Simulation summary

| Formula | Symmetry | Case | Method | Remark | Energy of the lowest plasmon for the best-conducting or the mean polarisation [eV] |
|---|---|---|---|---|---|
| Li6Cu2ZnGe3 | Imm2 | - | r2SCAN+rVV10, for the best-conducting or the mean polarisation | - | 2.02 |
| La2Ge3Te5Se5 | Pmn21 | wavelength: 633, thickness: 10 | r2SCAN, for the best-conducting or the mean polarisation | above a zero of ε1 at 2.16 eV that is too damped to count | 16.50 |
| Li3GaGe2 | Cmcm | wavelength: 633, thickness: 10 | r2SCAN, for the best-conducting or the mean polarisation | - | 14.30 |
| Na4Li8Sn3Sb | I4/mmm | - | r2SCAN, for the best-conducting or the mean polarisation | - | 1.77 |